LAK on r²SCAN geometries predicts that an O atom (bonded to 2 Ga and 1 Zn; 3.38 Å from the defect) at an O vacancy (charge 0; the missing O was bonded to 3 In; nearest metals In at 1.8 Å, In at 1.9 Å, In at 2.3 Å, Ga at 3.2 Å and Zn at 3.6 Å) in amorphous InGaZnO4 of low density (4.75 g/cm³) (remark: such values missed their lab check; a learned potential made the glass) has a ¹⁷O quadrupolar coupling constant C_Q of 5.28 MHz.
r²SCAN+rVV10 gives Y-doped 180° (010) domain wall (Y on the Zr site) in the polar orthorhombic Pca2_1 phase of ZrO2 (with the tetragonal pattern reversed and the polar layers in register, which is locally Pbca, charge -1, defect at (0, 0, 0) of the non-polar parent's cell, one defect per 54 Å² of wall) (remark: not checked against measurements; uncorrected for its images' field, which can attract the wall) a defect–domain-wall binding energy (positive = attractive) of 0.042 eV and an abs(ΔE) between the two domains of 0.000 eV.
rev-vdW-DF2 predicts that C2H2/C49-TiSi2(021) (Si-terminated, a < c < b) has a shortest C-Si distance (adsorbate C, surface Si) of 1.87 Å, a shortest C-Ti distance (adsorbate C, surface Ti) of 2.46 Å, a C–H bond distance in the adsorbate of 1.10 Å and an adsorbate C–C bond length of 1.39 Å.
rev-vdW-DF2 predicts that adsorbed NH2CH2CH2NH on Al/Ni-terminated NiAl(110) has a net QTAIM charge on the adsorbate of -0.75 e, an adsorption-induced work function change at a coverage of one adsorbate per 0.94 nm² of -1.41 eV and an upper end of the adsorbate's harmonic vibrational spectrum of 3350 cm⁻¹.
r²SCAN with HSE06 band edges predicts that a substitutional Ti impurity at the Zr site (TiZr) in ordered Hf0.5Zr0.5O2 (space group P2_1) (an ordered alloy, in the growth that favours it most, with chemical potentials relative to the elements of -7.8 eV for Ti and -9.04 eV for Zr) (remark: not checked against measurements) has a formation energy (charge +2, Fermi level at VBM) of -1.12 eV, a formation energy (charge 0, Fermi level at VBM) of 0.52 eV, a formation energy (charge -1, Fermi level at VBM) of 4.49 eV, a formation energy (charge -2, Fermi level at VBM) of 9.42 eV and an energy of defect formation with the Fermi level at the gap centre of 0.52 eV.
r²SCAN+rVV10 predicts that bis(ethylcyclopentadienyl)ruthenium adsorbed on a full inhibitor layer of (dimethylamino)trimethylsilane (bound by SiMe3(NMe2) + H* → SiC3H9* + C2H7N; 2.5 per nm²), less one molecule per cell, on (101) face of α-cristobalite (SiO2) bearing 4.9 single silanol groups per square nanometer (1.63 nm² cell) has a shortest carbon–hydrogen distance, from the molecule to the surface of 2.24 Å, a Δz of the precursor's Ru from the undisturbed layer's top heavy atom, positive above it of 1.7 Å and a q_Bader of the adsorbed molecule of 0.02 e.
r²SCAN gives the 13 O atoms (those within 4 Å of the defect) at an O vacancy (charge +2; the missing O was bonded to 4 In and 1 Ga; nearest metals Ga at 2.2 Å, In at 2.2 Å, In at 2.4 Å, In at 2.5 Å and In at 2.6 Å) in non-crystalline In-Ga oxide of metal composition In:Ga = 3:1 (remark: not checked against measurements; a learned potential made the glass; includes a lasting rearrangement of the glass; without the cell's charged background, about 0.2 eV higher per unit of positive charge) a site-averaged initial-state O 1s CLBE shift relative to the same sites without the defect of 0.28 eV.
r²SCAN+rVV10 predicts that the reaction Si-CH3 + H2O → Si-OH + CH4 of one molecule with one Si-CH3 bond in organosilicate glass (SiCOH) with one methyl group to each Si (modelled as Si22C22O33H66) (at one 1.83 Å bond picked for a low product, with the attacked Si bonded to 3 O and 1 C, and the leaving C to 3 H and 1 Si at angles of 108°, 111° and 113° to the bond, at the transition state) (remark: the glass is a bond-switching model) has an imaginary frequency (rest of the glass fixed) of 1094 cm⁻¹, a Si–C distance (attacked atom to leaving atom) of 2.14 Å, a separation between the Si under attack and the incoming molecule's O of 1.85 Å, a separation of the migrating hydrogen from the molecule-derived oxygen of 1.25 Å and a r(leaving C···transferred H) of 1.34 Å.
DD-PBE0 gives amorphous indium zinc oxide (5:1 In:Zn) with one O replaced by N (at an O site originally bonded to In at 2.09 Å, In at 2.10 Å, In at 2.16 Å) (remark: a learned potential made the glass; not checked against measurements, and a related check on crystals missed; one site in one model; may include the glass's own relaxation) an E_CBM - E(1−/1+) of 0.45 eV and an E(1−/1+) - E_VBM of 2.09 eV.
BEEF-vdW on rescaled rev-vdW-DF2 geometries predicts that a single H dopant replacing a host atom 2.2 Å under the W(110) surface (H sits at the side of the vacancy, whose formation is included) (remark: the same calculation in rev-vdW-DF2 missed its lab check on pure metals) has a substitution energy (H taken from gaseous ½ H2, W returned to solid W) of 3.15 eV and a segregation energy E_seg with respect to the same type of site at a depth of 4.4 Å (negative if this site is favoured) of -0.14 eV.
r²SCAN on r²SCAN+rVV10 geometries predicts that a Cl atom (bonded to 3 Mo of the surface) of reacted MoOCl4 (split into Cl3MoO (on Mo and O) and Cl (on Mo)) on Mo(110), with half a layer of O in threefold hollows (2×1) (coverage 0.89 per nm²) (remark: other products may be lower) has a ground-state q_Bader(Cl) of -0.53 e, a Bader atomic charge q(Cl) in the core-hole final state, hole charge counted of -0.02 e and a number of electrons gained by the adsorbate on core-hole formation from Bader analysis, which overestimates the charge transfer of 0.58.
r²SCAN + T-matrix and Boltzmann transport gives a substitutional Pb impurity at the Ga site (PbGa) in wurtzite GaN (charge +1, no free-carrier scattering, 1e20 defects/cm³, averaged over directions) (remark: this method missed its lab check on dopants that give free carriers) a κ_L (300 K, defect mass perturbation only) of 105 W/mK.
r²SCAN+rVV10 gives the reaction Si2H6(g) → Si2H5* + H* (dissociative adsorption; Si2H5 goes to the Ge atom and H to the Si atom) at the two atoms of one dimer (bare Si and bare Ge) on otherwise H-terminated Si(001)-(2×1) (2.36 nm² cell) a change in activation energy on including ZPE, with the adsorbed state as the initial state of -0.02 eV, a zero-point vibrational contribution to the energy of the activated complex, relative to the separated reactants of 0.01 eV, a ΔE_ZPE of adsorption, prior to reaction of 0.04 eV and a change in the product's energy relative to the separated reactants on including ZPE of 0.05 eV.
r²SCAN+rVV10 gives an O atom (bonded to Mo) of intact adsorbed MoO2Cl2 on AlN(10-10) (clean surface) (coverage 1.08 per nm²) (remark: partly dissociated, with a bond stretched by over 18%; at best metastable, as a reacted form is lower) a bond length d(O-Mo) of 1.67 Å and a height relative to the topmost heavy atom of the surface before adsorption of 2.7 Å.
RPBE gives YNi4Si (space group Cmmm) (with the a axis shorter than b) (remark: not checked against measurements) a ballistic conductance per unit area across the (111) plane of 0.640 ×10¹⁵ S/m² and a ⟨G/A⟩ in the ballistic limit, averaged over all plane normals of 0.648 ×10¹⁵ S/m².
r²SCAN+rVV10 gives Pca2₁ HfO2 with La on 12.5% and Mo on 6.25% of the cation sites (stress-free, one quasi-random Hf26La4Mo2O64 cell, uniform polarization reversal with the polar and spacer layers swapping roles) a volume per cation at the transition state of 35.09 Å^3 and a calculated band gap E_g (at the transition state) of 2.34 eV.
LAK on r²SCAN geometries gives an O atom (bonded to 3 In and 1 Ga; 3.03 Å from the defect) at an O vacancy (charge 0; the missing O was bonded to 2 In and 1 Ga; nearest metals In at 1.7 Å, In at 1.8 Å, Ga at 2.2 Å, In at 3.6 Å and Zn at 3.8 Å) in amorphous multicomponent oxide with In, Ga and Zn cations in a mole ratio of 10:1:1 (remark: such values missed their lab check; a learned potential made the glass; it may ionize in a larger cell) a ¹⁷O quadrupolar coupling constant C_Q of -2.10 MHz.
r²SCAN+rVV10 predicts that a C atom (in C2H5; bonded to 3 H and C) of reacted AlEt3 (split into C4H10Al (on Ni) and C2H5 (on Si)) on clean NiSi(010) surface (indexed in Pnma with b as the shortest axis) (coverage 0.89 per nm²) (remark: the thin slab distorts; the surface is metastable, as it has a lower form; other products may be lower) has a smallest bonded C–H distance of 1.09 Å, a d_max(C–H) of 1.10 Å, a bond distance R(C–C) of 1.52 Å and a height relative to the topmost heavy atom of the surface before adsorption of 2.5 Å.
PBEsol predicts that the coincidence interface of NiAl(110) with Si-terminated 3C-SiC(111) (matched at 10:14 surface cells, rotated by 10.9°, SiC strained by 1.4% and -0.6%) (remark: the same calculation in r2SCAN missed its lab check; an idealized interface; its electronic or magnetic state is unsure) has a W_adh of 3.41 J m-2 and an ideal work of separation, with no transfer of interfacial atoms between the faces of 3.41 J m-2.
r²SCAN-D4/SMD//B3LYP-D4 gives the aqueous cleavage of the Hf-O bond of Hf(OH)3-OTi(OH)3 (a cluster model of doped or mixed HfO2) by H2O2 (keeping its O-O bond) (3 further explicit waters, etchant at 1 mol/L, a path on which the metal first binds the new group) (remark: this method missed its lab check; includes the metal's uptake of water; the metal may hold too few waters; forms with a further bridge, which can be much lower, were left out) a Gibbs free energy of the product complex relative to the separated reactants at 25 °C of -24.8 kJ/mol.
binary-encounter-Bethe (BEB) theory on Hartree-Fock orbitals with an ωB97M-V threshold gives gaseous ScH(NHMe)2 (name: hydridobis(methylamido)scandium) (remark: not checked against measurements; Hartree-Fock's electronic state may differ from DFT's) an electron-impact ionisation rate coefficient for Maxwellian electrons at kT = 2 eV of 5.8e-16 m³/s, an electron-impact ionisation rate coefficient for Maxwellian electrons at kT = 3 eV of 4e-15 m³/s, an electron-impact ionisation rate coefficient for Maxwellian electrons at kT = 5 eV of 2.3e-14 m³/s and an electron-impact ionisation rate coefficient for Maxwellian electrons at kT = 10 eV of 1.1e-13 m³/s.
LAK ΔSCF on r²SCAN geometries gives a Zn atom (with a share of the trapped electrons; neighbours O at 1.95, 1.97 and 1.99 Å; nearest metal Zn at 2.63 Å; 2.49 Å from the defect) at interstitial H (charge -1; as a hydroxyl; nearest metals Zn at 2.4 Å, Zn at 2.5 Å, Zn at 2.5 Å, Zn at 2.6 Å and Zn at 2.7 Å) in non-crystalline In-Zn oxide of metal composition In:Zn = 1:5 (remark: not checked against measurements; a learned potential made the glass; metals trap two of the electrons, and in HSE06 such forms are almost never as stable as charge +1; includes a lasting rearrangement of the glass; without the cell's charged background, about 0.2 eV higher per unit of positive charge) a Zn 2p binding energy relative to the average for zinc in the defect-free film of 0.24 eV.
rev-vdW-DF2 gives the reaction CCHCHCHCHC* + O* → CCHCHCCHC* + OH* on Ru(0001) (remark: this method missed its lab check) an activation barrier with respect to the separately adsorbed reactants of 1.56 eV.
ωB97M-V//ωB97X-D3(BJ) gives gaseous GaBr3(C2H4) (name: tribromo(ethylene)gallium) (remark: an electronic state is unsure) an E(anion, optimized) − E(anion, neutral geometry) of -1.76 eV.
RPBE//rev-vdW-DF2 predicts that NaCl-type RhH (remark: not checked against measurements) has a G_f at 200 °C vs. solid Rh and H2 gas at 1 bar (harmonic) of 0.201 eV atom⁻¹, a G_f at 300 °C vs. solid Rh and H2 gas at 1 bar (harmonic) of 0.224 eV atom⁻¹ and a G_f at 400 °C vs. solid Rh and H2 gas at 1 bar (harmonic) of 0.246 eV atom⁻¹.
CCSD(T)//ωB97X-D3(BJ) gives the gas-phase ion-pair process e⁻ + Hf(NH2)4 → Hf(NH2)3⁺ + NH2⁻ + e⁻ (remark: not checked against measurements) a 0 K thermochemical threshold energy of 9.68 eV.
ωB97M-V/SMD//B3LYP-D4 with 12 explicit outer waters and a learned potential's vibrations predicts that the aqueous conversion of [Ag(C2H8N2)(H2O)2]⁺ (tetrahedral, singlet, ligand bound by 2 amine N) to [Ag(C2H8N2)(H2O)]⁺ (T-shaped, singlet, ligand bound by 2 amine N) (balanced by liquid water; ligand, in any protonation state: ethylenediamine) (remark: not checked against measurements; unsure by about 10 kJ/mol) has a standard Gibbs energy difference (products − reactants) at 25 °C of 0.0 kJ/mol.
RPBE//rev-vdW-DF2 gives splitting of chemisorbed SiF2I into adsorbed SiF2 and an iodine adatom on Si-terminated TaSi2(10-12) (remark: not checked against measurements; the surface itself rearranges) an energy of reaction with all species adsorbed separately of -0.14 eV.
PBE0-D3(BJ) predicts that the gas-phase reaction AlH2(OtBu) → AlH2 + OtBu (remark: not checked against measurements) has a bond dissociation energy at 298 K (as an enthalpy) of 461.3 kJ/mol and a reaction entropy at 298 K and 1 bar of 162 J/(mol K).
rev-vdW-DF2 gives CCH2CH2CCCH2CHC* dissociation into CCH2CH2C* and CCH2CHC* on O-precovered Ir(211) (3.7 O/nm²) (1.09 nm² cell) (remark: this method missed its lab check on clean surfaces' barriers) an activation energy of the reverse reaction from the separately adsorbed products of 1.44 eV and a difference in gas-referenced transition-state energy between the covered and clean surfaces (covered − clean) of 1.08 eV.
ωB97X-D3(BJ) gives gaseous Nb(O)Me⁺ (doublet, cation of: methyloxoniobium) a zero-point vibrational energy of 1.009 eV, a min. harmonic vib. freq. of 120 cm⁻¹ and a largest harmonic wavenumber of 3165 cm⁻¹.
r²SCAN+rVV10 gives a free-standing (110) film of 12 cation layers cut from cubic (Fm-3m) ZrO2 (bare, held to its symmetry) (remark: not checked against measurements; keeps its phase only while its symmetry is held) an ECoN in cation layer 1 from the surface (mean of both sides) of 5.7, an ECoN in cation layer 2 from the surface (mean of both sides) of 7.5, an ECoN in cation layer 3 from the surface (mean of both sides) of 7.9, an ECoN in cation layer 4 from the surface (mean of both sides) of 8.0, an ECoN in cation layer 5 from the surface (mean of both sides) of 8.0 and an ECoN in cation layer 6 from the surface (mean of both sides) of 8.0.